Calculated properties

We ran r²SCAN on Pt₆PbAl (P4/mmm) and found that its density is 18.22 g/cm3, its mean NN distance is 2.746 Å, its unit cell dimension a is 3.992 Å, its cell parameter along the c axis is 8.033 Å and its ⟨dNN⟩ (Pb site, 12-fold coordination) is 2.906 Å. We ran HISS on Ti₄AlSiC₂ (P6̄m2) and found that its electronic density of states near the Fermi level (within about 0.2 eV) is 0.284 states/eV per atom. We ran WC on SrCaZr₂O₆ (P4/mmm) and found that its calculated band-gap energy is 3.3 eV. We ran MN12-L on IrAgCu₂Al₄ (P3m1) and found that its electronic density of states near the Fermi level (within about 0.2 eV) is 0.223 states/eV per atom. When Hf₆NiBi₂ (P6̄2m) is calculated with r²SCAN, the density is 13.40 g/cm3, the mean NN distance is 2.828 Å, the unit cell dimension a is 7.772 Å, the cell parameter along the c axis is 3.666 Å and the ⟨dNN⟩ (Ni site, 6-fold coordination) is 2.586 Å. When BaPb₂Hf₃O₉ (Cmmm) is calculated with MACE-MPA-0 (machine-learned potential), the volume is 15 Å³ per atom. When AuNi₂VS₄ (P4̄2m) is calculated with r²SCAN, the electronic density of states near the Fermi level (within about 0.2 eV) is 0.578 states/eV per atom, the spin polarisation near the Fermi level is -86.05 % and the largest atomic spin magnetic moment is 0.679 μ_B. We ran HSE06 on TiSn₂S₄Se₂ (C2/m) and found that its calculated band-gap energy is 0.7 eV. When Ta₅V₂ (R3̄m) is calculated with HSE06 (remark: doubtful: it includes the strain energy of another functional's geometry), the formation energy per atom is 0.0 eV atom⁻¹. We ran r²SCAN on WAs₂ (Cmc2₁) and found that its volume is 17 Å³ per atom. When Co3Zn2Pb (P-3m1) is calculated with LDA, the electronic density of states near the Fermi level (within about 0.2 eV) is 0.533 states/eV per atom. We ran HSE06+D3(BJ) on C₁₆H₁₁ClO (P1) (-0.5% biaxial strain in the (001) plane) (remark: doubtful) and found that its average electron effective mass is 5.56 m_e. We ran TASK on B2 RhAl (Pm3̄m) and found that its calculated band-gap energy is 0.0 eV. We ran LDA on SnMg₂S₃ (P3m1) and found that its average electron effective mass is 0.65 m_e. When LiSbO₃ (R3̄c) is calculated with HSE06+BSE, the real part of the complex refractive index at 589 nm with excitonic effects is 2.047. When Al₂Te₂S₃ (C2/m) (on the lattice of Ga2Te2S3) is calculated with r2SCAN+D3(BJ), the harmonic mean of the directional hole effective masses is 0.253 m_e.